First-principles data

LiVRhTl in F-43m by vdW-DF-C09 (remark: without LO-TO splitting) => highest-frequency Γ mode without LO–TO splitting 432 cm⁻¹